Calculated properties

We ran a mean-field microkinetic model on r2SCAN+rVV10//rev-vdW-DF2 (worse than guessing on published processes) on thermal ALD of Co on Co(0001) from Co(iPr-amd)2, then SiH4 (doses: 10 Pa for 2 s then 100 Pa for 10 s, with 5 s purges, iPr-amd: N,N'-diisopropylacetamidinate) (remark: this model missed its lab check; the precursor already loosens a ligand as it lands; the model has no sink for the precursor's carbon, so any that stays limits growth; the precursor may be bound too weakly, as this method favours another spin; saturation is unsure, as dense layers rebuild the surface; no growth of Co, with solid Si favoured; that may be false, as this functional puts deposition too far uphill) and found that its net number of Co atoms deposited per unit area per cycle at 200 °C is 0.00 atoms/nm², its net number of Co atoms deposited per unit area per cycle at 300 °C is 0.00 atoms/nm² and its net number of Co atoms deposited per unit area per cycle at 400 °C is 0.00 atoms/nm².

We ran a mean-field microkinetic model on optB88-vdW//rev-vdW-DF2 (worse than guessing on published processes) on thermal ALD of CoSi2 on Si-terminated CoSi2(111) from Co(iPr-amd)2, then SiH3N(CH3)2 (doses: 10 Pa for 2 s then 100 Pa for 10 s, with 5 s purges, iPr-amd: N,N'-diisopropylacetamidinate) (remark: this model missed its lab check; growth from the precursor alone may be false; the precursor already loosens a ligand as it lands; the model has no sink for the precursor's carbon, so any that stays limits growth; saturation is unsure, as dense layers rebuild the surface; unlimited, CVD-like growth from an endless supply of gas, with solid C favoured; not yet steady) and found that its net number of Co atoms deposited per unit area per cycle at 300 °C is 0.76 atoms/nm² and its net number of Si atoms deposited per unit area per cycle at 300 °C is 1.5 atoms/nm².